First-principles data

Formula  Space group  System  Functional  Remark  Highest zone-center phonon [cm⁻¹]
Au3Cu3Sn2 intermetallic  Amm2  -  PET-OMat-S (machine-learned potential)  without LO-TO splitting  172
Al2Se2ClBr  Pmm2  -2.4% biaxial strain in the (001) plane  PBE+D3(BJ)  without LO-TO splitting  397
ordered InSb0.75P0.25  P-43m  -  MACE-MPA-0+D3(BJ) (machine-learned potential)  without LO-TO splitting  288
magnesium aluminum hafnium oxide MgAl2HfO6  P4/mmm  -  DFT-PBE  without LO-TO splitting  842